DFT results

compound, space group, functional, result
Sn3IrY4, "Pmm2, no. 25", r²SCAN, ρλ product along the least favorable axis 53.9 ×10⁻¹⁶ Ω m²
Pt2BaSb2, "P2_1/m, no. 11", r²SCAN, ρλ product along the least favorable axis 52.9 ×10⁻¹⁶ Ω m²
LaMnPt2, R-3m, r²SCAN, ρλ product along the least favorable axis 33.9 ×10⁻¹⁶ Ω m²
ordered ScPdGa0.5Al1.5, "Cm, no. 8", r²SCAN, ρλ product along the least favorable axis 25.7 ×10⁻¹⁶ Ω m²
Al2CrMoB2, "Amm2, no. 38", r²SCAN, ρλ product along the least favorable axis 96.4 ×10⁻¹⁶ Ω m²
Ga2La2Se, "R-3m, no. 166", r²SCAN+rVV10, ρλ product along the least favorable axis 39.0 ×10⁻¹⁶ Ω m²
Sn3AlIr4Y2, "P-4m2, no. 115", r²SCAN, ρλ product along the least favorable axis 23.2 ×10⁻¹⁶ Ω m²
Pd4SbAs, Cmc21, r²SCAN, ρλ product along the least favorable axis 27.8 ×10⁻¹⁶ Ω m²
Rh2MnHf, "P4/mmm, no. 123", r²SCAN, ρλ product along the least favorable axis 30.9 ×10⁻¹⁶ Ω m²; spin polarization of the current -37 %
Zn2AuCaSi, "I4mm, no. 107", r²SCAN, ρλ product along the least favorable axis 16.9 ×10⁻¹⁶ Ω m²
Ru4BaSi4, "P4_2/n, no. 86", r²SCAN, ρλ product along the least favorable axis 125 ×10⁻¹⁶ Ω m²
Sn3GaIn3, "P-1, no. 2", r²SCAN, ρλ product along the least favorable axis 12.7 ×10⁻¹⁶ Ω m²
Al2Ir2Ca, "P4/mbm, no. 127", r²SCAN, ρλ product along the least favorable axis 18.4 ×10⁻¹⁶ Ω m²
Ca2Rh4GeSb3, P-4m2, r²SCAN, ρλ product along the least favorable axis 46.4 ×10⁻¹⁶ Ω m²
Ca10Bi3Sb3, P-62m, r²SCAN+rVV10, ρλ product along the least favorable axis 566 ×10⁻¹⁶ Ω m²; spin polarization of the current 4 %
Sc5Te2, "Cmcm, no. 63", r²SCAN, ρλ product along the least favorable axis 96.9 ×10⁻¹⁶ Ω m²; spin polarization of the current 4 %